With PBEsol, we obtain for the In_Sn defect in RbCrSnSe4 [Pm, No. 6] (1 in every 4 substituted) (remark: doubtful: the moment doesn't fit the electron count, so bands are partly filled on this k-mesh) a total spin magnetic moment of the cell of 10.74 μ_B and a largest single-site spin moment (m_max) of 2.749 μ_B. With r2SCAN, we obtain for the neutral V_Mn defect in MnO2 (manganese(IV) oxide) [Fd-3m, No. 227] (24-atom supercell) (remark: not the ground state) a total spin magnetic moment of the cell of 17 μ_B and a largest single-site spin moment (m_max) of 2.672 μ_B. Calculations on the neutral V_Zn defect (site 7 of 7) in Zn7Se5Te2 [R3m, No. 160] (42-atom supercell) with vdW-DF-C09 (remark: doubtful) yield a total spin magnetic moment of the cell of 0.496 μ_B and a largest single-site spin moment (m_max) of 0.110 μ_B. Calculations on Co substituting for Si (site 3 of 4) in GeSi7 [P-4m2] (1 in 28) with r2SCAN yield a total spin magnetic moment of the cell of 0.999 μ_B and a largest single-site spin moment (m_max) of 0.950 μ_B. With HLE16, we obtain for the S_N defect in CsCdN3O6 [R3, No. 146] (8.33% S doping) a total spin magnetic moment of the cell of 0.998 μ_B and a largest single-site spin moment (m_max) of 0.309 μ_B. With r2SCAN, we obtain for the neutral Cl_Pd defect in PdSe6Cl2 [P21/c, No. 14] (36-atom supercell) a total spin magnetic moment of the cell of 1 μ_B and a largest single-site spin moment (m_max) of 0.167 μ_B. Calculations on Nb substituting for Sn in alpha-SnS [Pnma] (1 in 16) with AM05 (remark: doubtful: the moment doesn't fit the electron count, so bands are partly filled on this k-mesh) yield a total spin magnetic moment of the cell of 2.79 μ_B and a largest single-site spin moment (m_max) of 1.572 μ_B. With r2SCAN+rVV10, we obtain for the Sb_Se defect (site 2 of 4) in Mo2CrS2Se4 [P3m1, No. 156] (1 in every 16 substituted) (remark: doubtful: the moment doesn't fit the electron count, so bands are partly filled on this k-mesh) a total spin magnetic moment of the cell of 7.125 μ_B and a largest single-site spin moment (m_max) of 2.392 μ_B.